CsSmC2O6 (C2/c), O-site N (NO), 8f position, fractional coordinates 0.09, 0.38, 0.1, synthesis conditions most favouring the defect by r2SCAN with HSE06 band edges -> formation energy (EF = Eg/2) 2.53 eV